Calculated properties

## the gas-phase addition Mo((CH3)3CN)2Cl2 + H2O → Mo((CH3)3CNH)((CH3)3CN)(OH)Cl2
transition-state theory with Eckart tunneling on ωB97M-V//ωB97X-D3(BJ) results
remark: not checked against measurements; may be far slower at low pressure
decadic logarithm of the reaction rate constant in cm³ per molecule per second at 100 °C in the high-pressure limit: -20.5
decadic logarithm of the reaction rate constant in cm³ per molecule per second at 200 °C in the high-pressure limit: -19.3
decadic logarithm of the reaction rate constant in cm³ per molecule per second at 300 °C in the high-pressure limit: -18.4
decadic logarithm of the reaction rate constant in cm³ per molecule per second at 400 °C in the high-pressure limit: -17.7

## formation of W(OH)F5 from WOF4 and HF via gas-phase addition
transition-state theory with Eckart tunneling on r²SCAN-D4//ωB97X-D3(BJ) (ωB97X-V for some structures) results
remark: not checked against measurements; may be far slower at low pressure
decadic logarithm of the reaction rate constant in cm³ per molecule per second at 100 °C in the high-pressure limit: -18.6
decadic logarithm of the reaction rate constant in cm³ per molecule per second at 200 °C in the high-pressure limit: -17.5
decadic logarithm of the reaction rate constant in cm³ per molecule per second at 300 °C in the high-pressure limit: -16.7
decadic logarithm of the reaction rate constant in cm³ per molecule per second at 400 °C in the high-pressure limit: -16.1

## exchange reaction WOCl4(g) + Ga(CH3)3(g) → WO(CH3)Cl3(g) + Ga(CH3)2Cl(g)
transition-state theory with Eckart tunneling on PW6B95-D3(BJ)//ωB97X-D3(BJ) results
remark: not checked against measurements; one step's saddle wasn't found in DFT; overstated, as the saddle lies below the reactants
decadic logarithm of the reaction rate constant in cm³ per molecule per second at 100 °C in the high-pressure limit: -15.6
decadic logarithm of the reaction rate constant in cm³ per molecule per second at 200 °C in the high-pressure limit: -15.5
decadic logarithm of the reaction rate constant in cm³ per molecule per second at 300 °C in the high-pressure limit: -15.4
decadic logarithm of the reaction rate constant in cm³ per molecule per second at 400 °C in the high-pressure limit: -15.3

## the gas-phase abstraction Cu(dmap)2 + CH3 → Cu(CH3N(CH3)CHCH(CH3)O)(dmap) + CH4, dmap: 1-dimethylamino-2-propoxide
transition-state theory with Eckart tunneling on PBE0-D3(BJ)//ωB97X-D3(BJ) results
remark: not checked against measurements
decadic logarithm of the reaction rate constant in cm³ per molecule per second at 100 °C in the high-pressure limit: -33.5
decadic logarithm of the reaction rate constant in cm³ per molecule per second at 200 °C in the high-pressure limit: -29.3
decadic logarithm of the reaction rate constant in cm³ per molecule per second at 300 °C in the high-pressure limit: -26.5
decadic logarithm of the reaction rate constant in cm³ per molecule per second at 400 °C in the high-pressure limit: -24.6

## Sb(N(CH3)2)3(g) + CH3OH(g) → Sb(N(CH3)2)2(CH3O)(g) + HN(CH3)2(g)
transition-state theory with Eckart tunneling on r²SCAN-D4//ωB97X-D3(BJ) results
remark: the same calculation in ωB97M-V missed its lab check on rates
decadic logarithm of the reaction rate constant in cm³ per molecule per second at 100 °C in the high-pressure limit: -14.7
decadic logarithm of the reaction rate constant in cm³ per molecule per second at 200 °C in the high-pressure limit: -14.7
decadic logarithm of the reaction rate constant in cm³ per molecule per second at 300 °C in the high-pressure limit: -14.6
decadic logarithm of the reaction rate constant in cm³ per molecule per second at 400 °C in the high-pressure limit: -14.5

## the gas-phase abstraction Pt(CH3)2(cod) + NH2 → Pt(cyclo[CH2CH2CHCHCH2CHCHCH])(CH3)2 + NH3, cod: 1,5-cyclooctadiene
transition-state theory with Eckart tunneling on PW6B95-D3(BJ)//ωB97X-D3(BJ) results
remark: not checked against measurements
decadic logarithm of the reaction rate constant in cm³ per molecule per second at 100 °C in the high-pressure limit: -13.8
decadic logarithm of the reaction rate constant in cm³ per molecule per second at 200 °C in the high-pressure limit: -13.7
decadic logarithm of the reaction rate constant in cm³ per molecule per second at 300 °C in the high-pressure limit: -13.5
decadic logarithm of the reaction rate constant in cm³ per molecule per second at 400 °C in the high-pressure limit: -13.4

## gas-phase protolysis of the rhodium amidinate Rh(Me-amd)(CO)2 by N2H4 to give Rh(NH2NH)(CO)2 + HMe-amd, HMe-amd: N,N'-dimethylacetamidine, Me-amd: N,N'-dimethylacetamidinate
transition-state theory with Eckart tunneling on PW6B95-D3(BJ)//ωB97X-D3(BJ) results
remark: the same calculation in ωB97M-V missed its lab check on rates; overstated, as the saddle lies below the reactants
decadic logarithm of the reaction rate constant in cm³ per molecule per second at 100 °C in the high-pressure limit: -13.9
decadic logarithm of the reaction rate constant in cm³ per molecule per second at 200 °C in the high-pressure limit: -14.0
decadic logarithm of the reaction rate constant in cm³ per molecule per second at 300 °C in the high-pressure limit: -14.1
decadic logarithm of the reaction rate constant in cm³ per molecule per second at 400 °C in the high-pressure limit: -14.2

## protonolysis reaction PtCl2(CO)2(g) + H2O2(g) → Pt(OOH)Cl(CO)2(g) + HCl(g)
transition-state theory with Eckart tunneling on PBE0-D3(BJ)//ωB97X-D3(BJ) results
remark: the same calculation in ωB97M-V missed its lab check on rates
decadic logarithm of the reaction rate constant in cm³ per molecule per second at 100 °C in the high-pressure limit: -24.7
decadic logarithm of the reaction rate constant in cm³ per molecule per second at 200 °C in the high-pressure limit: -22.6
decadic logarithm of the reaction rate constant in cm³ per molecule per second at 300 °C in the high-pressure limit: -21.2
decadic logarithm of the reaction rate constant in cm³ per molecule per second at 400 °C in the high-pressure limit: -20.2

## the gas-phase protolysis MnCp2 + HCOOH → Mn(HCOO)Cp + CpH
transition-state theory with Eckart tunneling on PW6B95-D3(BJ)//ωB97X-D3(BJ) results
remark: the same calculation in ωB97M-V missed its lab check on rates; a ground state's spin is unsure
decadic logarithm of the reaction rate constant in cm³ per molecule per second at 100 °C in the high-pressure limit: -14.9
decadic logarithm of the reaction rate constant in cm³ per molecule per second at 200 °C in the high-pressure limit: -14.8
decadic logarithm of the reaction rate constant in cm³ per molecule per second at 300 °C in the high-pressure limit: -14.7
decadic logarithm of the reaction rate constant in cm³ per molecule per second at 400 °C in the high-pressure limit: -14.6

## gas-phase abstraction Ru(MeCp)2 + H → Ru(cyclo[C(CH2)CHCHCHCH])(MeCp) + H2
transition-state theory with Eckart tunneling on ωB97M-V//ωB97X-D3(BJ) results
remark: not checked against measurements
decadic logarithm of the reaction rate constant in cm³ per molecule per second at 100 °C in the high-pressure limit: -14.6
decadic logarithm of the reaction rate constant in cm³ per molecule per second at 200 °C in the high-pressure limit: -13.7
decadic logarithm of the reaction rate constant in cm³ per molecule per second at 300 °C in the high-pressure limit: -13.0
decadic logarithm of the reaction rate constant in cm³ per molecule per second at 400 °C in the high-pressure limit: -12.5

## protonolysis reaction GeCl2(OH)2(g) + H2O(g) → GeCl(OH)3(g) + HCl(g)
transition-state theory with Eckart tunneling on PW6B95-D3(BJ)//ωB97X-D3(BJ) results
remark: the same calculation in ωB97M-V missed its lab check on rates; part of the path wasn't followed, so the barrier may be higher
decadic logarithm of the reaction rate constant in cm³ per molecule per second at 100 °C in the high-pressure limit: -22.2
decadic logarithm of the reaction rate constant in cm³ per molecule per second at 200 °C in the high-pressure limit: -20.6
decadic logarithm of the reaction rate constant in cm³ per molecule per second at 300 °C in the high-pressure limit: -19.5
decadic logarithm of the reaction rate constant in cm³ per molecule per second at 400 °C in the high-pressure limit: -18.7

## the gas-phase reaction CH3CH2SH + SiCl(OSiH3)3 → HCl + Si(OSiH3)3(SCH2CH3), second reactant: a molecular model of a chloride; surface modeled: silica
transition-state theory with Eckart tunneling on ωB97M-V//ωB97X-D3(BJ) results
remark: not checked against measurements
decadic logarithm of the reaction rate constant in cm³ per molecule per second at 100 °C in the high-pressure limit: -32.0
decadic logarithm of the reaction rate constant in cm³ per molecule per second at 200 °C in the high-pressure limit: -28.8
decadic logarithm of the reaction rate constant in cm³ per molecule per second at 300 °C in the high-pressure limit: -26.6
decadic logarithm of the reaction rate constant in cm³ per molecule per second at 400 °C in the high-pressure limit: -25.0

## protonolysis reaction GaF2I(g) + HI(g) → GaFI2(g) + HF(g)
transition-state theory with Eckart tunneling on PBE0-D3(BJ)//ωB97X-D3(BJ) results
remark: the same calculation in ωB97M-V missed its lab check on rates; overstated, as the saddle lies below the reactants
decadic logarithm of the reaction rate constant in cm³ per molecule per second at 100 °C in the high-pressure limit: -10.1
decadic logarithm of the reaction rate constant in cm³ per molecule per second at 200 °C in the high-pressure limit: -10.7
decadic logarithm of the reaction rate constant in cm³ per molecule per second at 300 °C in the high-pressure limit: -11.1
decadic logarithm of the reaction rate constant in cm³ per molecule per second at 400 °C in the high-pressure limit: -11.3

## exchange reaction SiH2ClCH2CH3(g) + Zn(C2H5)2(g) → SiH2(CH2CH3)2(g) + Zn(C2H5)Cl(g)
transition-state theory with Eckart tunneling on PBE0-D3(BJ)//ωB97X-D3(BJ) results
remark: not checked against measurements
decadic logarithm of the reaction rate constant in cm³ per molecule per second at 100 °C in the high-pressure limit: -28.0
decadic logarithm of the reaction rate constant in cm³ per molecule per second at 200 °C in the high-pressure limit: -25.5
decadic logarithm of the reaction rate constant in cm³ per molecule per second at 300 °C in the high-pressure limit: -23.8
decadic logarithm of the reaction rate constant in cm³ per molecule per second at 400 °C in the high-pressure limit: -22.6

## the gas-phase abstraction Cu(iPr-amd) + O → Cu(CH3CH(CH2)NC(CH3)NCH(CH3)CH3) + OH, iPr-amd: N,N'-diisopropylacetamidinate
transition-state theory with Eckart tunneling on r²SCAN-D4//ωB97X-D3(BJ) results
remark: not checked against measurements; in ωB97M-V at 300 °C it's limited by collisions, so only an upper bound; overstated, as the saddle lies below the reactants; the pair may be trapped as a complex
decadic logarithm of the reaction rate constant in cm³ per molecule per second at 100 °C in the high-pressure limit: -9.2
decadic logarithm of the reaction rate constant in cm³ per molecule per second at 200 °C in the high-pressure limit: -9.2
decadic logarithm of the reaction rate constant in cm³ per molecule per second at 300 °C in the high-pressure limit: -9.1
decadic logarithm of the reaction rate constant in cm³ per molecule per second at 400 °C in the high-pressure limit: -9.1

## the gas-phase oxidative addition Cu(acac) + NH3 → CuH(acac)(NH2), acac: acetylacetonate
transition-state theory with Eckart tunneling on PW6B95-D3(BJ)//ωB97X-D3(BJ) results
remark: the same calculation in ωB97M-V missed its lab check on rates; needs a change of spin, so may be far slower; may be far slower at low pressure; a path in another spin may be far faster
log10 of the high-pressure rate constant k_∞ (cm³ molecule⁻¹ s⁻¹) on the triplet potential energy surface at T = 100 °C: -46.3
log10 of the high-pressure rate constant k_∞ (cm³ molecule⁻¹ s⁻¹) on the triplet potential energy surface at T = 200 °C: -39.2
log10 of the high-pressure rate constant k_∞ (cm³ molecule⁻¹ s⁻¹) on the triplet potential energy surface at T = 300 °C: -34.5
log10 of the high-pressure rate constant k_∞ (cm³ molecule⁻¹ s⁻¹) on the triplet potential energy surface at T = 400 °C: -31.2

## protonolysis reaction MoO2BrI(g) + HI(g) → MoO2I2(g) + HBr(g)
transition-state theory with Eckart tunneling on r²SCAN-D4//ωB97X-D3(BJ) results
remark: the same calculation in ωB97M-V missed its lab check on rates
decadic logarithm of the reaction rate constant in cm³ per molecule per second at 100 °C in the high-pressure limit: -20.5
decadic logarithm of the reaction rate constant in cm³ per molecule per second at 200 °C in the high-pressure limit: -19.0
decadic logarithm of the reaction rate constant in cm³ per molecule per second at 300 °C in the high-pressure limit: -18.0
decadic logarithm of the reaction rate constant in cm³ per molecule per second at 400 °C in the high-pressure limit: -17.3

## protonolysis reaction Ta(NH2)I4(g) + NH3(g) → Ta(NH2)2I3(g) + HI(g)
transition-state theory with Eckart tunneling on PBE0-D3(BJ)//ωB97X-D3(BJ) results
remark: the same calculation in ωB97M-V missed its lab check on rates
decadic logarithm of the reaction rate constant in cm³ per molecule per second at 100 °C in the high-pressure limit: -15.5
decadic logarithm of the reaction rate constant in cm³ per molecule per second at 200 °C in the high-pressure limit: -15.1
decadic logarithm of the reaction rate constant in cm³ per molecule per second at 300 °C in the high-pressure limit: -14.8
decadic logarithm of the reaction rate constant in cm³ per molecule per second at 400 °C in the high-pressure limit: -14.5

## the gas-phase protolysis Ni(CH2CHCH2)Cp + HBr → NiCpBr + CH3CHCH2
transition-state theory with Eckart tunneling on r²SCAN-D4//ωB97X-D3(BJ) results
remark: the same calculation in ωB97M-V missed its lab check on rates; needs a change of spin, so may be far slower; another path, which needs no crossing of spins, may set the rate
log10 of the high-pressure rate constant k_∞ (cm³ molecule⁻¹ s⁻¹) on the triplet potential energy surface at T = 100 °C: -23.3
log10 of the high-pressure rate constant k_∞ (cm³ molecule⁻¹ s⁻¹) on the triplet potential energy surface at T = 200 °C: -20.8
log10 of the high-pressure rate constant k_∞ (cm³ molecule⁻¹ s⁻¹) on the triplet potential energy surface at T = 300 °C: -19.2
log10 of the high-pressure rate constant k_∞ (cm³ molecule⁻¹ s⁻¹) on the triplet potential energy surface at T = 400 °C: -18.0

## exchange reaction RhCl3(g) + SiH(CH3)3(g) → RhHCl2(g) + SiCl(CH3)3(g)
transition-state theory with Eckart tunneling on CCSD(T)//ωB97X-D3(BJ) results
remark: not checked against measurements; in ωB97M-V at 300 °C it's limited by collisions, so only an upper bound; a ground state's spin is unsure; needs a change of spin, so may be far slower; overstated, as the saddle lies below the reactants; its basis overbinds saddles with such heavy atoms, so the barrier is probably too low
log10(k_∞/cm³ molecule⁻¹ s⁻¹) at 100 °C on the singlet surface: -9.5
log10(k_∞/cm³ molecule⁻¹ s⁻¹) at 200 °C on the singlet surface: -9.5
log10(k_∞/cm³ molecule⁻¹ s⁻¹) at 300 °C on the singlet surface: -9.4
log10(k_∞/cm³ molecule⁻¹ s⁻¹) at 400 °C on the singlet surface: -9.4

## the gas-phase ligand exchange InH2(CH3) + SiH4 → InH3 + SiH3CH3
transition-state theory with Eckart tunneling on PBE0-D3(BJ)//ωB97X-D3(BJ) results
remark: not checked against measurements
decadic logarithm of the reaction rate constant in cm³ per molecule per second at 100 °C in the high-pressure limit: -30.1
decadic logarithm of the reaction rate constant in cm³ per molecule per second at 200 °C in the high-pressure limit: -26.5
decadic logarithm of the reaction rate constant in cm³ per molecule per second at 300 °C in the high-pressure limit: -24.2
decadic logarithm of the reaction rate constant in cm³ per molecule per second at 400 °C in the high-pressure limit: -22.5

## exchange reaction Ga(CH3)3(g) + BBr3(g) → Ga(CH3)2Br(g) + BBr2CH3(g)
transition-state theory with Eckart tunneling on PW6B95-D3(BJ)//ωB97X-D3(BJ) results
remark: not checked against measurements
decadic logarithm of the reaction rate constant in cm³ per molecule per second at 100 °C in the high-pressure limit: -18.1
decadic logarithm of the reaction rate constant in cm³ per molecule per second at 200 °C in the high-pressure limit: -17.4
decadic logarithm of the reaction rate constant in cm³ per molecule per second at 300 °C in the high-pressure limit: -16.9
decadic logarithm of the reaction rate constant in cm³ per molecule per second at 400 °C in the high-pressure limit: -16.5

## exchange reaction WH3Cl2(g) + SiH4(g) → WH4Cl(g) + SiH3Cl(g)
transition-state theory with Eckart tunneling on r²SCAN-D4//ωB97X-D3(BJ) results
remark: not checked against measurements; strong spin-orbit coupling is left out
decadic logarithm of the reaction rate constant in cm³ per molecule per second at 100 °C in the high-pressure limit: -24.1
decadic logarithm of the reaction rate constant in cm³ per molecule per second at 200 °C in the high-pressure limit: -21.8
decadic logarithm of the reaction rate constant in cm³ per molecule per second at 300 °C in the high-pressure limit: -20.3
decadic logarithm of the reaction rate constant in cm³ per molecule per second at 400 °C in the high-pressure limit: -19.2

## protonolysis reaction BCl3(g) + CH3CH2OH(g) → BCl2OCH2CH3(g) + HCl(g)
transition-state theory with Eckart tunneling on PW6B95-D3(BJ)//ωB97X-D3(BJ) results
remark: the same calculation in ωB97M-V missed its lab check on rates
decadic logarithm of the reaction rate constant in cm³ per molecule per second at 100 °C in the high-pressure limit: -17.4
decadic logarithm of the reaction rate constant in cm³ per molecule per second at 200 °C in the high-pressure limit: -16.8
decadic logarithm of the reaction rate constant in cm³ per molecule per second at 300 °C in the high-pressure limit: -16.3
decadic logarithm of the reaction rate constant in cm³ per molecule per second at 400 °C in the high-pressure limit: -16.0